Simulation summary

isolated slab with 8 metal-atom layers built from bulk ferroelectric Pca21 HfO₂ in the (011) orientation, polar axis c, with 1 × (O²⁻ added on the positive face and O²⁻ taken off on the negative face) per 37 Å² cell | r2SCAN+rVV10 (remark: not checked against measurements; it may have no barrier to the lower form; only metastable) | distance between cation planes 7 and 8, counting from the positively polarised side: 1.691 angstrom
isolated slab with 8 metal-atom layers built from bulk ferroelectric Pca21 Hf₀.₅Zr₀.₅O₂ in the (101) orientation, polar axis c, Hf and Zr in alternate planes, with 3 × (O replaced by NH) on each face per 37 Å² cell | r2SCAN+rVV10 (remark: not checked against measurements; it may have no barrier to the lower form; only metastable) | distance between cation planes 7 and 8, counting from the positively polarised side: 1.630 angstrom
isolated slab with 8 metal-atom layers built from bulk ferroelectric Pca21 ZrO₂ in the (101) orientation, polar axis c, with 1 × (O replaced by N on the positive face and H⁺ added on the negative face) per 37 Å² cell | r2SCAN+rVV10 (remark: not checked against measurements) | distance between cation planes 7 and 8, counting from the positively polarised side: 1.637 angstrom